Cr4Tc2NiAl2B6 (Cmmm), (131) face, spin-restricted / DFT (PBEsol) / electron work function 4.96 eV
BaSr3Ag4Bi4 (P-3m1), (0001) face / r2SCAN+rVV10 / electron work function 1.40 eV